crystal; space group; case; method; remark; result
HZO; I4_1/a; ε_biax = -0.5% in the (001) plane; PBEsol; -; "softest optical mode frequency at q = 0 (negative if unstable) 88.70 cm-1; ⟨ε∞⟩ 5.361; long-wavelength refractive index n∞ averaged over polarisation directions 2.315; optical anisotropy Δn (ne − no) -0.104"
TiSnPb2O6; R3m; -; PBEsol; -; softest optical mode frequency at q = 0 (negative if unstable) -101.0 cm-1
CdHg2S2Se; R3m; -; PET-OMAD-S (machine-learned potential); -; softest optical mode frequency at q = 0 (negative if unstable) 19.21 cm-1
InBSb2; P3m1; -; PET-OMat-S (machine-learned potential); -; softest optical mode frequency at q = 0 (negative if unstable) 10.49 cm-1
Hf3FeRh2; P4/mmm; -; MACE-MPA-0 (machine-learned potential); -; softest optical mode frequency at q = 0 (negative if unstable) 52.28 cm-1
FeSeO; P21/c; -; PET-OMat-S (machine-learned potential); -; softest optical mode frequency at q = 0 (negative if unstable) 54.45 cm-1
Co2Lu2O3Se2; I4/mmm; -; PBEsol; not the ground state; softest optical mode frequency at q = 0 (negative if unstable) -96.72 cm-1
FeY; P6_3/mmc; -; PET-OMat-S (machine-learned potential); -; softest optical mode frequency at q = 0 (negative if unstable) 52.91 cm-1